DFT (PBEsol) predicts that a (001)-oriented rock-salt potassium bromide surface (16.4 Å film) has a share of 589 nm light that the free film absorbs of 0.000 % and a share of 193 nm light that the free film absorbs of 14.39 %.
DD-RSH-CAM gives a neutral Ge interstitial in HfTi2GeO8 (space group Pm) (24-atom cell) a calculated widest gap near the Fermi level of 4.307 eV and a calculated gap between filled and empty levels of 4.307 eV.
DFT (PBEsol) gives Te(i)^{0} in Y8Te (space group P-62m) (27-atom cell, Y-rich) a formation energy of 1.97 eV.
SOGGA predicts that the (010) surface of NaMn3O6 (space group C2/m) (12.6 Å film) has a largest spin moment on one atom of 3.507 μB.
r2SCAN+D3(BJ)-ATM gives La(Ga)^{0} (4-fold site) in La2Ir4CuGa3 (space group P-4m2) (30-atom cell, from the pure elements) a formation energy of 0.65 eV.
DFT (PBEsol) predicts that ScAu3 (space group Pmmn) has a calculated band gap of 0.00 eV.
DFT (PBEsol) predicts that the (11-20) surface of LaIrGe (space group P63/mmc) (8.5 Å film) has a surface energy of 1.32 J/m2.
r2SCAN+D3(BJ)-ATM+SOC gives Pt2Si3 (space group P63/mmc) a density of states within about 0.4 eV of the Fermi level of 0.251 states/eV per atom.
DFT (PBEsol) predicts that WRu5Al4 (space group P4/mmm) has a calculated band gap of 0.00 eV.
HSE06 hybrid DFT gives In2ZrTiF10 (space group Cm) a calculated band gap of 2.47 eV.
DFT (PBEsol) predicts that V(Mg)^{0} in Mg2Y3CrS8 (space group R-3m) (28-atom cell, from the pure elements) has a formation energy of 4.46 eV.
HSE06 hybrid DFT predicts that an atomically thin sheet of Sn4PtS3Se7 (space group Cm) (2 layers) (remark: doubtful) has an ionization energy of 6.53 eV.